Calculated properties

At the ωB97X-D3(BJ) level, the transition state of the gas-phase silylation Ti(CH3)Cl3 + Si2Cl6 → Ti(SiCl3)(CH3)Cl2 + SiCl4 (singlet path) shows a Ti···Cl separation in the bond undergoing cleavage of 2.60 angstrom, a bond order (Mayer) of the Ti–Cl bond undergoing cleavage of 0.41, a breaking Si-Si bond distance of 2.86 angstrom, a Si-Si Mayer bond order (breaking bond) of 0.34, an interatomic distance R(Ti-Si) of the incipient bond of 2.67 angstrom and a BO_Mayer(Ti–Si) of the forming bond of 0.49.